compound & system & functional & remark & result \\
\hline
pristine Ru(0001) & reaction Hf(NMe2)4 → Hf(NMe2)3* + NMe2* (Hf(NMe2)4 = tetrakis(dimethylamido)hafnium) at a full inhibitor layer of butyltrihydroxysilane (bound by Si(nBu)(OH)3 → SiC4H11O3* + ½ H2; 5.1 per nm²), A = 1.57 nm² per cell & optB88-vdW//r2SCAN+rVV10 & not checked against measurements; a surface atom is drawn up, over an unknown barrier; from a constrained structure, not a true saddle; includes a rearrangement of the surface; its electronic state is in doubt; the inhibitors move aside, over an unknown barrier & transition-state energy (relative to the separated reactants) 5.74 eV; activation barrier (from the adsorbed state) 6.61 eV; shift of the transition-state energy by the inhibitor (inhibited less uninhibited surface, each at its best site) 8.30 eV \\
W(110), with half a layer of O in threefold hollows (2×1) & reaction MoO2Cl2 → MoO2Cl* + Cl* at a full inhibitor layer of (dimethylamino)trimethylsilane (bound by SiMe3(NMe2) → SiC3H9* + C2H6N*; 1.2 per nm²), 1.70 nm² cell & optB88-vdW//r2SCAN+rVV10 & not checked against measurements; an unconfirmed saddle & transition-state energy (relative to the separated reactants) -1.67 eV; activation barrier (from the adsorbed state) 0.17 eV; shift of the transition-state energy by the inhibitor (inhibited less uninhibited surface, each at its best site) 0.12 eV \\
amorphous HfO2 with 6.7×10¹⁴ OH/cm² & reaction O-H* + HfCp(OMe)3 → O-Hf(C5H5)(OMe)2* + MeOH (HfCp(OMe)3 = (cyclopentadienyl)trimethoxohafnium) at a full inhibitor layer of acetic acid (bound by AcOH + OH* → C2H3O2* + H2O; 6.7 per nm²), less one molecule per cell,, A = 1.19 nm² per cell & optB88-vdW//r2SCAN+rVV10 & not checked against measurements; a spectator ligand has slipped on or left its metal; an unconfirmed saddle; one patch of a glass that a learned potential made; other bonds change too & transition-state energy (relative to the separated reactants) -0.28 eV; activation barrier (from the adsorbed state) 0.70 eV; shift of the transition-state energy by the inhibitor (inhibited less uninhibited surface, each at its best site) 1.58 eV \\
pristine Cu(111) & reaction [C4H7O2]* + Hf(NMe2)4 → NMe2* + [C4H7O2]Hf(NMe2)3* (Hf(NMe2)4 = tetrakis(dimethylamido)hafnium) at a full inhibitor layer of butanoic acid (bound by nPrCOOH → C4H7O2* + ½ H2; 6.1 per nm²), less one molecule per cell,, A = 1.48 nm² per cell & rev-vdW-DF2//r2SCAN+rVV10 & not checked against measurements & transition-state energy (relative to the separated reactants) 2.30 eV; activation barrier (from the adsorbed state) 2.81 eV \\
bare TiN(100) & reaction MoO2Cl2 → MoO2Cl* + Cl* at a full inhibitor layer of hexafluoroacetylacetone (enol) (bound by Hhfac → C5HO2F6* + ½ H2; 2.8 per nm²), 1.78 nm² cell & rev-vdW-DF2//r2SCAN+rVV10 & not checked against measurements; its electronic state is in doubt; the top may be a constrained point on the way into the layer & transition-state energy (relative to the separated reactants) 1.09 eV; shift of the transition-state energy by the inhibitor (inhibited less uninhibited surface, each at its best site) 4.34 eV \\
amorphous SiO2 with 4.1 OH per nm² & reaction O-H* + MoO2Cl2 → O-MoO2Cl* + HCl at a full inhibitor layer of benzoic acid (bound by PhCOOH + OH* → C7H5O2* + H2O; 3.4 per nm²), less one molecule per cell,, 1.45 nm² cell & rev-vdW-DF2//r2SCAN+rVV10 & not checked against measurements; one patch of a glass that a learned potential made; the slab has a lower form & transition-state energy (relative to the separated reactants) 0.24 eV; activation barrier (from the adsorbed state) 1.03 eV; reaction energy (from the separated reactants to the adsorbed products) 0.08 eV; reaction energy (from the separated reactants to the separated products) 0.13 eV \\